Task: estimate the MN12-SX result for Nb2MoO8 (space group P1, #1) (+2.4% biaxial strain in the (001) plane).
Answer: calculated electronic band gap 3.90 eV